Computed values

Calculations on Sc7O8 [Fm-3m] with DFT (PBEsol) yield a mean atomic volume of 11.2 Å³ per atom.
With r²SCAN+rVV10, we obtain for SbSe [Cmce] a mean atomic volume of 27.8 Å³ per atom.
Calculations on Cu4Se5S [Pmmn] with r2SCAN meta-GGA yield a mean atomic volume of 19.3 Å³ per atom.
With r2SCAN meta-GGA, we obtain for Cs2RbSrSiS4Br [P21/c] a mean atomic volume of 32.8 Å³ per atom.